{"formula": "bare (110) surface of rutile SnO2", "case": "etch step *OH + *OH → *O + H2O(g) (H2O forming from OH and a neighbouring OH; once the site has reacted with 2 HF), lateral cell size: 1.29 nm²", "xc": "HSE06-D3(BJ)//r2SCAN+rVV10", "remark": "sensitive to the slab's thickness", "calculated E_gap (thin slab, incl. surface states, TS) [eV]": 2.36, "calculated post-step slab gap (thin slab, incl. surface states, free of gaseous products) [eV]": 2.28, "E_HOMO of the reacted slab (E_vac = 0, any gas product removed) [eV]": -9.13, "lowest unoccupied energy level of the slab relative to vacuum after the reaction step and removal of any gaseous product [eV]": -6.86}
{"formula": "α-cristobalite SiO2(101) with 4.9 single silanols per nm²", "case": "N atom (in ClH3NSi; bonded to 2 H and Si; accepting an H bond from O, donating an H bond to O) of the adsorbed product of the step O-SiHCl2* + NH3 → O-SiHCl(NH2)* + HCl (earlier: SiHCl3 binds at O-H and loses Cl as HCl), coverage 0.61 per nm²", "xc": "r2SCAN ΔSCF on r2SCAN+rVV10 geometries", "remark": "not checked against measurements; the product may have lower forms", "N 1s BE shift from N with 3 bonded H neighbors in NH3 vapor [eV]": -0.54, "N 1s CLS in the initial-state approximation, relative to N bonded to 3 H in an isolated NH3 molecule [eV]": 1.23, "final-state effect on the N 1s core-electron binding energy shift from N bonded to 3 H in gaseous NH3 [eV]": -1.77}
{"formula": "amorphous oxide with a metal composition of In:Ga:Zn = 3:1:2", "case": "nearest metal to an H on metal at an O vacancy holding one H (charge -1; with two electrons trapped on metals)", "xc": "LAK on r2SCAN geometries", "remark": "such values missed their lab check; a learned potential made the glass; most sites may ionize in a larger cell; most sites are probably less stable than at charge +1", "mean absolute ⁶⁷Zn quadrupolar coupling constant C_Q over 9 sites where that atom is Zn [MHz]": 20.2, "minimum absolute nuclear quadrupole coupling constant C_Q of zinc-67 among 9 sites where that atom is zinc [MHz]": 9.4, "highest absolute value of C_Q(⁶⁷Zn) across 9 Zn-occupied sites [MHz]": 27.8, "SD (1σ) of abs(C_Q) for ⁶⁷Zn over 9 Zn sites [MHz]": 6.1, "mean absolute ⁷¹Ga quadrupolar coupling constant C_Q over 4 sites where that atom is Ga [MHz]": 24.3, "magnitude of the weakest ⁷¹Ga NMR quadrupolar coupling C_Q among 4 such Ga sites [MHz]": 21.0}
{"formula": "H abstraction from CH3OH* forming CH2OH* and H* on Ir(211) functionalized with 1.6 acac per nm²", "case": "1.82 nm² cell, acac: acetylacetonate", "xc": "harmonic transition-state theory on RPBE//rev-vdW-DF2", "remark": "the layer has a lower arrangement that the search missed; the layer rearranges into a higher form than its reference, and a lower one may exist; the search may have missed a lower arrangement of the layer; any barrier to entering the layer is left out", "log10 γ (reaction probability per gas-phase collision with the surface, no blocking by the layer, 300 °C)": -5.2}
{"formula": "F/a-HfO2 at 6.7 F atoms nm⁻²", "case": "surface Hf atom (bonded to 4 O and 2 F, and to F of the adsorbate; 3.3 Å below the adsorbate-free surface's top heavy atom) beside intact adsorbed MoF6, adsorbed at a surface density of 0.84 × 10¹⁴ per cm²", "xc": "PBEsol ΔSCF on r2SCAN+rVV10 geometries", "remark": "its lab check passed, but had no case like this; one small patch, and a learned potential made the glass; the surface is metastable, as it has a lower form; its calibration, in a metal, may not carry over; a bond of the surface opens; less sure for a transition metal in a compound", "BE(Hf 4f7/2) relative to E_vac of the surface prior to adsorption (single-line experimental calibration) [eV]": 22.30}
{"formula": "bare Cu(110)", "case": "band of the umbrella of CH3 bonded to Si (3 modes per cell) at the reacting site after the step SiMe3(NMe2) → SiMe3* + NMe2*, 1.1 nm² cell", "xc": "r2SCAN+rVV10", "remark": "such values missed their lab check in r2SCAN+rVV10; the product may have lower forms", "mean harmonic wavenumber weighted by IR intensity [cm⁻¹]": 1241, "harmonic wavenumber with deuterium substituted for hydrogen [cm⁻¹]": 971}
{"formula": "a shorted capacitor of tetragonal (P4mm) PbZr0.5Ti0.5O3 (001) between Ir(001) electrodes", "case": "17 cation planes thick, ending in PbO, ordered alloy, fcc Ir strained to fit the film, abrupt single-domain model", "xc": "LDA on r2SCAN+rVV10 geometries", "remark": "the same calculation in r2SCAN+rVV10 missed its lab check; includes any change in the interface's bonding", "n-type Schottky barrier for P away from the electrode relative to P toward it [eV]": -0.04}
{"formula": "(001) face of silicon (2×1 structure, rest of the surface covered with H)", "case": "band of the wag of GeH2 bonded to Ge and Si (mixed with the twist of GeH2 bonded to Ge and Si; bend of SiH bonded to three Si; one mode per cell) at the reacting site after the step Ge2H6(g) → Ge2H5* + H* (at the two atoms of one dimer (bare Si and bare Si)), slab model with a cell area of 2.4 nm²", "xc": "r2SCAN+rVV10", "remark": "the product may have lower forms", "harmonic wavenumber [cm⁻¹]": 616, "harmonic wavenumber with deuterium substituted for hydrogen [cm⁻¹]": 447}
{"formula": "H loss from adsorbed HCOOH to give COOH* and H* on Rh(211) after preadsorption of 1.7 C5H5 per nm²", "case": "periodic surface cell of 1.78 square nanometres", "xc": "r2SCAN+rVV10//rev-vdW-DF2", "remark": "the same calculation in rev-vdW-DF2 missed its lab check on clean surfaces' barriers; the barrier may be too high, as the path starts above the reactants' lowest state; the layer rearranges into a higher form than its reference, and a lower one may exist; the search may have missed a lower arrangement of the layer; the saddle is mainly another motion than the bond's breaking; the slab's lower magnetic state isn't used", "activation energy from the adsorbed reactant [eV]": 0.34, "Ea of the reverse step, with the products adsorbed apart as the reference [eV]": 1.18}
{"formula": "4H-silicon carbide", "sg": "#186", "case": "C-site B complexed with Si-site Mg, C(h) and Si(h) sites, total moment 0 μB at q = +3 and 1 μB at q = +2, metastable geometry at q = +2", "xc": "HISS", "remark": "it has rearranged away from the named sites; the same atoms are lower as another defect; one charge is never the lowest (negative U)", "mass-weighted displacement ΔQ between charge states +3 and +2 [amu^½ Å]": 1.35, "max. atomic displacement, +3/+2 [Å]": 0.13}
{"formula": "SiO2/Al0.25Ga0.75N (polar faces)", "case": "N atom (bonded to 1 Si at 1.78 Å, 1 Al at 1.99 Å and 2 Ga at 2.01 to 2.02 Å; bonded to the added Si; 1.3 Å into the Al0.25Ga0.75N from the interface at the metal face (0001) of Al0.25Ga0.75N) at a Ga dangling bond (backed by three N) with Si in place of the Ga (charge +1; spin moment 1 μB; 0.8 Å into the Al0.25Ga0.75N from the interface at the metal face (0001) of Al0.25Ga0.75N) in a stack", "xc": "PBEsol ΔSCF on HSE06 geometries", "remark": "atoms' shifts narrowly missed their lab check; one small model of the interface", "initial-state term of the N 1s XPS chemical shift, measured from the mean peak position within the Al0.25Ga0.75N layer of the defect-free model [eV]": 0.81, "core-hole screening term in the nitrogen 1s photoemission shift from the mean line inside the Al0.25Ga0.75N before the defect is introduced [eV]": 0.09}
{"formula": "interstitially incorporated La in amorphous W39Si23N38", "case": "optimized from starting points in the largest free-volume pockets, avg. over sites", "xc": "RPBE on r2SCAN geometries", "remark": "the same calculation in r2SCAN missed its lab check; a learned potential made the glass; the glass settled further at some sites; some hops end in hardly any well; single hops understate the barrier to diffusion", "lowest barrier for a single hop [eV]": 3.37}
{"formula": "amorphous oxide with a metal composition of In:Ga:Zn = 4:1:1", "case": "O atom (neighbours Ga at 1.88 Å (which has 4 O), Ga at 1.96 Å (4 O), Zn at 2.15 Å (3 O), In at 2.16 Å (5 O); 2.33 Å from the defect) at an O vacancy (charge 0; the missing O was bonded to 2 In, 1 Ga and 1 Zn; nearest metals Zn at 1.7 Å, Ga at 2.0 Å, In at 2.4 Å, In at 2.6 Å and Ga at 3.2 Å)", "xc": "r2SCAN with a full core hole", "remark": "such values missed their lab check; a learned potential made the glass", "ΔE_onset (O K-edge XAS, relative to the same atom without the defect) [eV]": -0.35, "change in oxygen K-edge X-ray absorption centroid energy from that of the same atom without the defect [eV]": -0.22}
{"formula": "amorphous oxide with a metal composition of In:Ga:Zn = 5:1:6", "case": "Ga atom (bonded to 4 O at 1.84 to 1.85 Å), sample 7, generated by quenching, no defect introduced", "xc": "HSE06 on r2SCAN geometries", "remark": "such values missed their lab check; a learned potential made the glass", "⁷¹Ga quadrupole coupling C_Q (eQV_zz/h) [MHz]": 14.2}
{"formula": "MoCl5 adsorbed on the clean Al(111) surface", "case": "intact molecule, surface coverage 0.91 nm^-2", "xc": "r2SCAN+rVV10", "remark": "some Bader basins are ill defined", "net Bader charge of the adsorbate [e]": -2.18}
{"formula": "ordered Hf0.5Zr0.5O2", "sg": "#7", "case": "O-site N complexed with Zr-site Y, polar orthorhombic phase, Hf and Zr in alternate (001) planes, charge 0, on the O site with 2 Hf at 2.04 to 2.13 Å and 1 Zr at 2.17 Å, atom: N with 1 O at 1.55 Å, 2 Hf at 2.13 to 2.14 Å, 1 Y at 2.41 Å and 1 Zr at 2.83 Å, part of the defect", "xc": "PBEsol ΔSCF on r2SCAN geometries", "remark": "such values missed their lab check", "N 1s core-level shift with respect to N_O in the -1 charge state [eV]": 2.24}
{"formula": "bulk AlSb (F-43m) in which 3.12% of the aluminum sites are occupied by beryllium (impurity density 5.4×10²⁰ cm⁻³)", "case": "neutral dopants in a periodic supercell, lattice constants fixed at the undoped r2SCAN+rVV10 values, without SOC", "xc": "LAK on r2SCAN geometries", "remark": "not checked against measurements", "ΔE_VBM (doped minus undoped, host cores aligned) [eV]": 0.076, "spectral weight retained by the valence band edge [%]": 99, "projection of the VBM state onto Be [%]": 0.7, "shift of the conduction band minimum on doping, referenced to the host atomic cores [eV]": 0.054, "retained spectral weight at the conduction band minimum (CBM) [%]": 99, "CBM weight on Be [%]": 0.5}
{"formula": "an extra C atom in amorphous W4N", "case": "mean over cells, no tunneling", "xc": "r2SCAN + harmonic transition-state theory", "remark": "not checked against measurements; the glass itself settled at a site, which makes this unsure; a cell of the glass isn't fully settled; the settled glass's own saddles weren't calculated, which makes the barrier unsure; a most stable site has a host atom moved to another place, and a lower one may have been missed; for H in metallic glasses such barriers are mostly above the measured ones; a learned potential made the glass; may be off by several orders of magnitude", "log10 diff. coeff. (m²/s) at 25 °C": -47.3, "log10 diff. coeff. (m²/s) at 100 °C": -39.1, "log10 diff. coeff. (m²/s) at 400 °C": -24.6}
{"formula": "reaction MoH2Cp2* → MoH2(cyclo[CCHCHCHCH])(Cp)* + H* on Si-terminated tetragonal MoSi2(112) precovered with 6.1 Cl per nm²", "case": "periodic surface cell of 1.65 square nanometres", "xc": "harmonic transition-state theory on rev-vdW-DF2", "remark": "this method missed its lab check on clean surfaces' barriers; the surface itself rearranges; the layer rearranges into a higher form than its reference, and a lower one may exist; the search may have missed a lower arrangement of the layer; may include a further rebuilding of the surface; may be too fast, as any rise to the separated fragments isn't counted", "log10 γ (reaction probability per gas-phase collision with the surface, no blocking by the layer, 300 °C)": -12.3}
{"formula": "boron nitride (BN)", "sg": "#216", "case": "B-site C complexed with N-site C, charge +1, spin 1/2, about Cs symmetry, nucleus: N with 4 B at 1.53 to 1.58 Å, 2.65 Å from the atom with the most spin", "xc": "r2SCAN on HSE06 geometries", "¹⁴N NQCC [MHz]": 0.39, "net spin within the atom's Voronoi cell [electrons]": 0.029}
{"formula": "removal of C6H6 from gaseous Cr(C6H6)(CO)2 to leave Cr(CO)2", "xc": "B2GP-PLYP-D3(BJ)//ωB97X-D3(BJ)", "remark": "not checked against measurements; a ground state's spin is unsure; spin-contaminated", "D_0 [eV]": 2.28}
{"formula": "gallium(III) nitride (GaN)", "case": "Ga-site Os, charge 0, spin 1/2, about Cs symmetry, nucleus: Os with 4 N at 1.98 to 2.07 Å, part of the defect and with the most spin", "xc": "DD-PBE0 on HSE06 geometries", "remark": "transition-metal guests' couplings missed their lab check; the orbital term is left out, and may be large; the isotropic part lacks core polarization", "Os-189 anisotropic HFCC b (A∥ = a + 2b) [MHz]": 90.5}
{"formula": "Al7BN8", "sg": "#8", "case": "B-site Co, ordered phase of the alloy", "xc": "DD-RSH-CAM", "remark": "this method missed its lab check on levels", "photoluminescence linewidth at room temperature for recombination of a conduction-band electron with the defect in charge state 0 [eV]": 0.65}
{"formula": "zinc-blende GaSb", "sg": "F-43m", "case": "vacancy of Ga next to a vacancy of Sb, in its lowest form at each charge", "xc": "r²SCAN", "remark": "not checked against measurements", "relaxation volume ΔV_rel of the -2 charge state, Fermi energy at the valence band edge [Å3]": -36.6, "relaxation volume at charge -2, Fermi level at the bottom of the conduction band [Å3]": -81.8, "min. slope of formation energy vs. (001) biaxial tensile strain across orientational variants of the defect, q = -2, EF = VBM [meV/%]": 107, "maximum dE_f/dε over defect orientations for biaxial tensile strain in the (001) plane, q = -2, EF at the VBM [meV/%]": 207, "dE_f/dε for uniaxial stress ∥ [110] (ε > 0 in tension, q = -2, EF = E_VBM, min. over orientations) [meV/%]": 46, "formation energy change per unit tensile strain under [110] uniaxial stress, highest value over orientations, q = -2, EF at the valence band maximum [meV/%]": 154}